According to r2SCAN, Al2Co (Fm-3m) (lattice parameters set to PtAl2 values) (remark: without LO-TO splitting) has a maximum zone-center phonon frequency (no LO-TO splitting) of 252 cm^-1.
According to TM, Li3NbS3Te (R3m) (biaxial ε∥ = -2%, (0001) plane) has an elastic strain energy of 0.177 meV atom⁻¹ and an average in-plane normal stress (+ tensile, − compressive) of -0.412 GPa.
At the r2SCAN level, As4B3In3Sb2 (P3m1) shows a formation energy of 0.25 eV per atom.
According to PET-OMat-S+D3(BJ) (machine-learned potential), GeI4Si3Te4 (P1) (remark: without LO-TO splitting) has a maximum zone-center phonon frequency (no LO-TO splitting) of 464 cm^-1.
At the r2SCAN+D3(BJ)-ATM level, BiFTe (P6_3mc) shows a calculated Eg (direct) of 1.676 eV.
At the r2SCAN level, HgZn2CdSSe3 (Cm) (+0.75% biaxial strain in the (001) plane) shows an elastic strain energy of 0.659 meV atom⁻¹ and an average in-plane normal stress (+ tensile, − compressive) of 0.562 GPa.
According to vdW-DF-cx, ZrCl4 (I-42m) (remark: without LO-TO splitting) has a maximum zone-center phonon frequency (no LO-TO splitting) of 411 cm^-1.
According to r2SCAN, CaSnN2 (I-42d) has a formation energy of -0.56 eV per atom.